Calculated properties

| Crystal | Symmetry | System | Functional | Result |
|---|---|---|---|---|
| CrIrGa<sub>2</sub> intermetallic | Fm-3m | - | PET-OMat-S (machine-learned potential) | volume 14.3 Å³/atom |
| TaTi<sub>2</sub>SiC<sub>4</sub> | P3m1 | C-site B (next to 3 Si and 1 Ta), 1 of 16 replaced | HSE12s | density of states within about 0.4 eV of the Fermi level 0.190 states/eV per atom |
| Fe<sub>5</sub>GaAl<sub>4</sub> intermetallic | P4/mmm | - | MACE-MPA-0 (machine-learned potential) | lowest optical phonon at the zone centre (negative if imaginary) 97.25 cm⁻¹ |
| tantalum tungsten nitride TaWN<sub>2</sub> | P3m1 | N-site Se (next to 4 W), with 25% selenium | LDA | density of states within about 0.4 eV of the Fermi level 0.446 states/eV per atom |
| Si<sub>5</sub>C | P-6m2 | C-site O, with 16.7% oxygen | PBEsol | density of states within about 0.4 eV of the Fermi level 0.163 states/eV per atom |
| Pd<sub>4</sub>AuIn intermetallic | C2/m | (100) slab, 4.2 Å thick film | PET-MAD-S 1.6 (machine-learned potential) | surface energy 1.63 J/m2 |
| hafnium titanium chromium nitride Hf<sub>2</sub>TiCrN<sub>4</sub> | I-4m2 | (100) slab, 6.6 Å thick film | HSE06 | net magnetic moment 0.46 μB/atom |
| titanium indium sulfide Ti<sub>2</sub>InS | R-3m | - | HSE06 | elastic constant C33 181.2 GPa; elastic constant C44 50.72 GPa; Poisson's ratio (Hill average) 0.293 |